Computed values

## CaPd4Bi12 in #204
r²SCAN+rVV10 results
elastic constant C11: 112 GPa
elastic constant C12: 50.2 GPa
elastic constant C44: 11.4 GPa

## Y3Ag3Ge2Si in #189
r2SCAN results
imaginary part of the interband dielectric function at 0.5 eV: 14
imaginary part of the interband dielectric function at 0.75 eV: 13
imaginary part of the interband dielectric function at 1 eV: 21
imaginary part of the interband dielectric function at 1.25 eV: 24
imaginary part of the interband dielectric function at 1.5 eV: 21
imaginary part of the interband dielectric function at 2 eV: 18

## MoNiRhPt in I-4m2
r2SCAN results
imaginary part of the interband dielectric function at 3 eV: 26
imaginary part of the interband dielectric function at 5 eV: 7.7

## Nb2RhAl3 in P63/mmc
r2SCAN results
bulk resistivity times mean free path along the axis where the product is largest: 19.5 ×10⁻¹⁶ Ω m²